[HSE06 on r²SCAN geometries] amorphous InGaZnO4 of low density (4.75 g/cm³), O atom (bonded to 3 In; 3.54 Å from the defect) at an O vacancy holding one H (charge +1; as H on metal; the missing O was bonded to 2 In and 1 Zn; nearest metals In at 2.1 Å, Zn at 2.5 Å, In at 2.6 Å, Zn at 2.9 Å and Zn at 3.7 Å) (remark: such values missed their lab check; a learned potential made the glass): ¹⁷O quadrupole coupling C_Q (eQV_zz/h) = 6.11 MHz